{"compound": "CO adsorbed on Al/Ir-terminated IrAl(110)", "method": "rev-vdW-DF2", "remark": "this method missed its lab check on binding energies", "Gibbs adsorption energy within the harmonic approximation at 200 °C and 10 Pa [eV]": -1.02, "Gibbs adsorption energy within the harmonic approximation at 300 °C and 10 Pa [eV]": -0.79, "Gibbs adsorption energy within the harmonic approximation at 400 °C and 10 Pa [eV]": -0.56}